compound, space group, case, method, remark, result
MoSi2, "I4/mmm, no. 139", "Ru diffusion by exchange with a vacancy, on Mo's site, paired with a vacancy of Mo", optB86b-vdW on r2SCAN geometries, not checked against measurements; may not be converged with the cell's size, solute-vacancy binding energy (positive if they attract) 0.22 eV
bare Ru(0001), -, "reaction [C5H6O2]H* + Ta(NMe2)5 → [C5H6O2]Ta(NMe2)4* + HNMe2 (Ta(NMe2)5 = pentakis(dimethylamido)tantalum) at a full inhibitor layer of acetylacetone (enol) (bound by Hacac → C5H7O2* + ½ H2; 2.5 per nm²), less one molecule per cell,, 1.57 nm² cell, gas at 10 Pa", transition-state theory on optB88-vdW//r2SCAN+rVV10, not checked against measurements; with estimated vibrations, "log10 of the net rate per site in s⁻¹, ignoring competing reactions (150 °C) 2.3; log10 of the net rate per site in s⁻¹, ignoring competing reactions (250 °C) 0.6; log10 of the net rate per site in s⁻¹, ignoring competing reactions (350 °C) -0.6"
monoclinic (P21/c) HfO2 with uncompensated vacancies on 6.25% of the O sites, -, "stress-free, Hf32O60 cell", LDA, not checked against measurements, mean static permittivity (at fixed strain) 18.3; mean optical permittivity 6.07; lowest principal static permittivity (at fixed strain) 14.5; middle principal static permittivity (at fixed strain) 19.1; highest principal static permittivity (at fixed strain) 21.2
O vacancy in amorphous In–Ga–Zn–O with a cation ratio In:Ga:Zn of 10:1:1, -, "177-atom sample no. 6, Fermi level at the conduction band minimum, against ½O2", r²SCAN, a learned potential made the glass; not checked against measurements; corrected for the glass's own relaxation, formation energy at the most stable site (charge +2) 0.99 eV
clean Cu(111), -, "reaction Si(nBu)(OH)3 → C4H11O3Si* + H* (by O-H scission; Si(nBu)(OH)3 = butyltrihydroxysilane), 0.88 nm² cell, gas at 10 Pa", transition-state theory on r2SCAN+rVV10, this method missed its lab check on sticking probabilities; crowded by its periodic images, Arrhenius activation energy of the reaction from the adsorbed state (250 °C) 0.74 eV; log10 of the prefactor of the reaction from the adsorbed state in s⁻¹ (250 °C) 12.4; log10 of the rate constant of the reaction from the adsorbed state in s⁻¹ (250 °C) 5.3; log10 of the reverse rate constant in s⁻¹ (250 °C) 1.4; log10 of the reaction probability per collision (250 °C) -2.6
"ZrO2(-111) (monoclinic phase, bare surface)", -, "reaction Zr(HCOO)3* + HCOOH(g) → Zr(HCOO)4* + H* (on O) at a top Zr atom (originally bonded to 6 O), 1.33 nm² cell", r2SCAN+rVV10, not checked against measurements; a state may be metastable, reaction energy of the ligand's uptake -1.11 eV
"a-Si:H (10% H, H12Si108 cell)", -, "one H2 molecule, at one cell's bottleneck, in a ring of 12 Si atoms, centred 1.46 Å from the nearest atom of the undisturbed glass, closest contact H to H 1.70 Å", transition-state theory on r2SCAN+rVV10, "not checked against measurements; a learned potential made the glass; for the intact gas, which may also react with the glass; uncertain by an order of magnitude or more; a real film may be far more permeable", "log10 of the permeability in mol/(m s Pa) (that cell's, dilute gas, 25 °C) -32.0; log10 of the permeability in mol/(m s Pa) (that cell's, dilute gas, 200 °C) -25.0; log10 of the permeability in mol/(m s Pa) (that cell's, dilute gas, 400 °C) -21.5"
third transition state in the aqueous cleavage of the Si-O bond of Si(OH)3-OH by water (helped by H3PO4), -, "3 further explicit waters, etchant at 1 mol/L, associative path; at this point: Si-O breaks", ωB97M-V/SMD//B3LYP-D4, -, Si-O Wiberg bond order (bond to the leaving group) 0.24; intrinsic atomic orbital charge on the central Si 1.90 e; intrinsic atomic orbital charge on the leaving O -0.73 e
reactant-complex minimum on the gas-phase potential energy surface for the protolysis WF6 + HN(CH3)2 → W(N(CH3)2)F5 + HF, -, singlet, PBE0-D3(BJ)//ωB97X-D3(BJ), not checked against measurements, enthalpy at 298 K relative to the separated reactants -56.7 kJ/mol
clean Mo(110), -, "MoCl5 adsorbed on a full inhibitor layer of butanoic acid (bound by nPrCOOH → C4H7O* + O* + ½ H2; 3.9 per nm²), 1.54 nm² cell", rev-vdW-DF2//r2SCAN+rVV10, "not checked against measurements; the adsorbed precursor is ionized, so this holds only at about one per cell", molecular adsorption energy (negative if bound) -1.00 eV
gas-phase NbF5 + SiH3 abstraction product complex before separation into NbF4 and SiH3F, -, doublet, PBE0-D3(BJ)//ωB97X-D3(BJ), not checked against measurements, enthalpy at 298 K relative to the separated reactants -131.4 kJ/mol
C2H4 adsorbed on Al-terminated RuAl(100), -, -, detailed balance with unit sticking on optB88-vdW//rev-vdW-DF2, the same calculation in rev-vdW-DF2 missed its lab check on binding energies, log10 of the desorption rate constant in s⁻¹ (200 °C) 6.0; log10 of the desorption rate constant in s⁻¹ (300 °C) 7.8; log10 of the desorption rate constant in s⁻¹ (400 °C) 9.1
non-crystalline Ta2O5 with 4.7 surface OH groups per square nanometer, -, "reaction [C4H9O3P]H* + MoCl5 → [C4H9O3P]MoCl4* + HCl at a full inhibitor layer of butylphosphonic acid (bound by BuPO3H2 + OH* → PC4H10O3* + H2O; 4.7 per nm²), 1.27 nm² cell, gas at 10 Pa", transition-state theory on r2SCAN+rVV10, not checked against measurements; an unconfirmed saddle; one patch of a glass that a learned potential made; the slab has a lower form; with estimated vibrations, "log10 of the net rate per site in s⁻¹, ignoring competing reactions (250 °C) -17.8; log10 of the net rate per site in s⁻¹, ignoring competing reactions (400 °C) -13.8; log10 of the net rate per site in s⁻¹, ignoring competing reactions (550 °C) -11.3"
AlNb2C MAX phase, -, -, GGA-PBEsol, not checked against measurements, electron-phonon coupling constant λ 0.347; transport electron-phonon coupling constant λ_tr (along a) 0.361; transport electron-phonon coupling constant λ_tr (along c) 0.338; logarithmic average phonon energy ω_log 26.5 meV
"amorphous mixed oxide of indium, gallium and zinc in the atomic proportions 3:2:1", -, "O atom (bonded to 1 In, 1 Ga and 1 Zn; 2.53 Å from the defect) at an O vacancy holding two H (charge +2; as one H on metal and a hydroxyl; the missing O was bonded to 2 In and 1 Zn; nearest metals In at 1.9 Å, Zn at 2.3 Å, In at 2.6 Å, Ga at 2.9 Å and Ga at 3.3 Å)", LAK on r2SCAN geometries, such values missed their lab check; a learned potential made the glass, quadrupole coupling C_Q of ¹⁷O 5.12 MHz
a-SiO2 with 4.1 Si-CH3 groups/nm², -, "etch step (*O)2Si(CH3)2 + HCl(g) → (*O)SiCl(CH3)2 + *OH (HCl breaking the Si-O back bond), at the Si that starts bonded to O at 1.64, O at 1.65, C at 1.84 and C at 1.85 Å, whose 1.65 Å bond breaks, 1.45 nm² cell", transition-state theory on HSE06-D3(BJ)//r2SCAN+rVV10 with a ωB97M-V cluster correction, r2SCAN+rVV10 missed its lab check on barriers; may include the release of crowding strain; one patch of a glass that a learned potential made; one site of one small amorphous model, "log10 of the rate of crossing the barrier in s⁻¹ (from the gas at 1 Torr, per free site, 25 °C) -18.4; log10 of the rate of crossing the barrier in s⁻¹ (from the gas at 1 Torr, per free site, 250 °C) -9.5; log10 of the rate of crossing the barrier in s⁻¹ (from the gas at 1 Torr, per free site, 600 °C) -4.6; log10 of the rate constant of crossing the barrier in s⁻¹ (from the adsorbed state, 25 °C) -13.7; log10 of the rate constant of crossing the barrier in s⁻¹ (from the adsorbed state, 250 °C) -2.9; log10 of the rate constant of crossing the barrier in s⁻¹ (from the adsorbed state, 600 °C) 2.8"
"amorphous mixed oxide of indium, gallium and zinc in the atomic proportions 2:3:1", -, "In atom (bonded to 6 O; 3.87 Å from the defect) at interstitial H (charge -1; as H on metal; nearest metals Ga at 1.8 Å, In at 2.0 Å, Ga at 2.8 Å, Ga at 3.0 Å and Ga at 3.2 Å)", LAK on r2SCAN geometries, "such values missed their lab check, which had only other elements; a learned potential made the glass; usually not the lowest form at this charge", quadrupole coupling C_Q of ¹¹⁵In 205 MHz
4H-SiC, -, "(N_{C} + F_{C}) complex, in its lowest form at each charge", DD-r2SCAN, not checked against measurements, "lowest principal value of the elastic dipole (positive if it expands the crystal) (charge -1, Fermi level at the valence band top) -0.5 eV; middle principal value of the elastic dipole (positive if it expands the crystal) (charge -1, Fermi level at the valence band top) 4.5 eV; highest principal value of the elastic dipole (positive if it expands the crystal) (charge -1, Fermi level at the valence band top) 22.5 eV"
SiH2Cl2 adsorbed on Si-terminated MnP-type RhSi(011) (axes b < a < c), -, -, optB88-vdW//rev-vdW-DF2, "the same calculation in rev-vdW-DF2 missed its lab check on binding energies; some starts fell apart, so it may be short-lived", harmonic free energy of adsorption at 10 Pa (200 °C) 0.61 eV; harmonic free energy of adsorption at 10 Pa (300 °C) 0.84 eV; harmonic free energy of adsorption at 10 Pa (400 °C) 1.06 eV
electron-impact cracking of GaCl(OH) gas to GaCl⁺ + OH + 2e⁻, -, -, r2SCAN-D4//ωB97X-D3(BJ), not checked against measurements, thermochemical threshold energy at 0 K 12.02 eV
the reaction CH2N* → HCN* + H* on Ru/Si-terminated CsCl-type RuSi(110), -, -, r2SCAN+rVV10//rev-vdW-DF2, not checked against measurements, reaction energy (each species adsorbed separately) 1.23 eV
"amorphous mixed oxide of indium, gallium and zinc in the atomic proportions 5:1:3", -, "Zn atom (with a share of the trapped electrons; neighbours O at 1.95, 2.10 and 2.28 Å; nearest metal In at 2.68 Å; 2.45 Å from the defect) at interstitial H (charge -1; as a hydroxyl; nearest metals Zn at 2.4 Å, Zn at 2.4 Å, In at 2.7 Å, In at 2.7 Å and Ga at 2.7 Å)", LAK ΔSCF on r2SCAN geometries, "not checked against measurements; a learned potential made the glass; it may ionize in a larger cell; metals trap two of the electrons, and in HSE06 such forms are almost never as stable as charge +1; without the cell's charged background, about 0.2 eV higher per unit of positive charge", core-level Zn 2p binding-energy shift (relative to its element's mean in the defect-free film) 0.08 eV
zinc-blende GaAs, -, "As_{i}, in its lowest form at each charge", HSE, a charge isn't stable at this strain, transition level above the valence band top at a hydrostatic volume change of +1.5% (0/-1) 0.898 eV; transition level above the valence band top at -2% biaxial strain in the (001) plane in the most favourable orientation (0/-1) 0.690 eV; transition level above the valence band top at +2% biaxial strain in the (001) plane in the most favourable orientation (0/-1) 0.680 eV; transition level above the valence band top at +1% strain under uniaxial stress along [110] in the most favourable orientation (0/-1) 0.874 eV
aqueous cleavage of the Si-H bond of Si(SiH3)3-H (a cluster model of silicon) by HO2⁻ (keeping its O-O bond), -, "3 further explicit waters, etchant at 1 mol/L, associative path", ωB97M-V/SMD//B3LYP-D4, this method missed its lab check, gas-phase electronic part of the Gibbs energy barrier at 25 °C -41.5 kJ/mol; continuum solvation part of the Gibbs energy barrier at 25 °C 78.2 kJ/mol; zero-point part of the Gibbs energy barrier at 25 °C -4.6 kJ/mol; thermal enthalpy part of the Gibbs energy barrier at 25 °C 0.2 kJ/mol; entropic (-TΔS) part of the Gibbs energy barrier at 25 °C 51.6 kJ/mol
the gas-phase dissociative ionization e⁻ + BH2Et → BH2 + C2H5⁺ + 2 e⁻, -, -, ωB97M-V//ωB97X-D3(BJ), not checked against measurements, thermochemical threshold energy at 0 K 12.40 eV
"freestanding HfO2 membrane with (111) faces and 5 cation layers, derived from the polar oIII polymorph (Pca2_1)", -, "polar axis c, with 4 H2O taken up on each face per 45 Å² cell", r2SCAN+rVV10, not checked against measurements, mean bond length of OH bound to 2 cations (at the polarization's negative face) 2.13 Å; mean Bader charge of OH bound to 2 cations (at the polarization's negative face) -0.68 e; mean Bader charge of H2O bound to no cations (at the polarization's negative face) 0.00 e; mean bond length of H2O bound to 1 cation (at the polarization's negative face) 2.29 Å; mean Bader charge of H2O bound to 1 cation (at the polarization's negative face) 0.02 e
amorphous SiO2 with one OH group per six Si atoms (Si36O75H6 model), -, "reaction Si-O + HCl → Si-Cl + H-O of one molecule with one Si-O bond, at one 1.64 Å bond picked for a low transition state, with the attacked Si bonded to 4 O, and the leaving O to 2 Si at an angle of 125° to the bond", PBE0-D3(BJ) on r2SCAN+rVV10 geometries, not checked against measurements; the glass is a bond-switching model, energy of the molecule beside the bond before it reacts (relative to the free gas and the empty glass) -0.43 eV
low-density amorphous InGaZnO4 (4.75 g/cm³), -, "O atom (neighbours Zn at 1.87 Å (which has 4 O), In at 2.04 Å (5 O), In at 2.10 Å (4 O); 2.84 Å from the defect) at interstitial H (charge -1; as H on metal; nearest metals In at 1.7 Å, Ga at 2.8 Å, Ga at 3.5 Å and Zn at 3.7 Å)", HSE06 ΔSCF on r2SCAN geometries, "not checked against measurements; a learned potential made the glass; usually not the lowest form at this charge; without the cell's charged background, about 0.2 eV higher per unit of positive charge", core-level O 1s binding-energy shift (relative to its element's mean in the defect-free film) -1.02 eV
substitutional nitrogen impurity (N_O) in amorphous In-Ga-Zn-O of composition In:Ga:Zn = 1:3:2, -, "at an O site originally bonded to Ga at 1.86 Å, Ga at 1.89 Å, In at 2.19 Å, Fermi level at the conduction band minimum, against ½N2 and ½O2", HISS, "a learned potential made the glass; not checked against measurements, and a related check on crystals missed; one site in one model", formation energy (charge -1) 3.19 eV
the gas-phase ion-pair formation e⁻ + IrHF → IrH⁺ + F⁻ + e⁻, -, -, ωB97M-V//ωB97X-D3(BJ), not checked against measurements; a ground state's spin is unsure, thermochemical threshold energy at 0 K 9.47 eV
intermediate formed when SiCl4 undergoes gas-phase ligand exchange with AlH(CH3)2 to yield SiHCl3 and Al(CH3)2Cl, -, "singlet, with both the old and the new bonds", ωB97M-V//ωB97X-D3(BJ), not checked against measurements, enthalpy at 298 K relative to the separated reactants -4.9 kJ/mol
gas-phase reaction Sc(nPr)3 → Sc(nPr)2 + nPr, -, -, a collision-limit estimate on ωB97M-V//PBE0-D3(BJ), not checked against measurements, log10 of an upper bound on the high-pressure rate constant in s⁻¹ (200 °C) -11.5; log10 of an upper bound on the high-pressure rate constant in s⁻¹ (300 °C) -6.0; log10 of an upper bound on the high-pressure rate constant in s⁻¹ (400 °C) -2.1